Simulation summary

r²SCAN gives the (11-20) surface of Be27PoS26 (space group R3m) a surface energy of 0.63 J/m².
r²SCAN gives Tb6InSi2 (space group Immm) (remark: 4f moments left out) a largest atomic moment of 0.05 μB, a magnetisation of 0.02 T and a size of the spin polarisation at Fermi level of 3 %.
HSE06 predicts that Li4ZnTeO6 (space group Fddd) has a formation energy of -1.74 eV per atom.
r²SCAN gives the (001) surface of YAg4SnSb2Te8 (space group C2/m) a surface energy of 0.31 J/m².
HSEsol predicts that Li2CdGeO4 (space group I-42m) has a calculated least direct gap of 4.14 eV, a density of 4.89 g/cm³ and an energy above competing phases of 13 meV/atom.
r²SCAN+rVV10 gives the (101) surface of Si2Se3S (space group C2) (remark: about 0.7 eV less on a face of like energy) a semilocal ionisation energy of 7.01 eV and a semilocal electron affinity of 4.22 eV.
r²SCAN+rVV10 gives the (110) surface of Cs2Rb2PdTe2Cl2 (space group Pbam) (same facet, different termination) a surface energy of 0.35 J/m².
r²SCAN predicts that the (100) surface of RhAuSn4 (space group P4/mmm) has a surface energy of 0.66 J/m².
r²SCAN predicts that Li2CaPN3 (space group C2/c) has a magnetic moment of 0.00 μB per atom.
PBEsol predicts that the (001) surface of Y4Hf6Ga2N5 (space group C2/m) has a work function of 2.84 eV.
r²SCAN gives Pd8AuAl (space group P4/m) a volume of 15.0 Å³ per atom.
HSE06 gives Rb2CuTaTe2Se2 (space group Fdd2) a calculated band gap of 2.07 eV.
r²SCAN predicts that Rh2Mo3O12 (space group Pbcn) has a bulk modulus of 42 GPa.
r²SCAN+rVV10 predicts that CsCuHgSnS4 (space group C2) has a shear modulus of 9 GPa and a Young's modulus of 24 GPa.
r²SCAN gives the (101) surface of AuAl (space group Pnma) a work function of 4.78 eV.
r²SCAN gives TiW7 (space group P4/mmm) a formation energy of -0.07 eV per atom.